Calculated properties

Formula  Symmetry  System  Method  Result
AgBiClP  Pm  P = 1.5 GPa  PBE  a 3.946 Å; lattice constant b 4.087 Å; unit-cell parameter c 11.54 Å; mass per unit volume 6.937 g/cc; mean NN distance 2.657 Å; mean first-shell distance at the Bi site 2.951 Å
PbSeTeZn  R3m  -  LAK  hole effective mass (harmonic mean over directions) 0.444 m₀